First-principles data

Crystal  Space group  Case  Theory  Calculated electronic band gap [eV]
HfZrO<sub>4</sub>  P-4m2, No. 115  -  TPSS  4.43
Hf3SiO8  Immm  +0.8% uniaxial strain along [010]  HSE06@PBE  4.63